First-principles data

Calculations on MgSnZn2O4 [P-42m] (-1.6% uniaxial strain along [001]) with GGA-PBE yield a volume of 14.0 Å3/atom. Calculations on trigonal Sn$_{2}$PtTe$_{3}$S$_{2}$Se [P3m1, No. 156] with PBE+D3(BJ) yield a volume of 24.4 Å3/atom.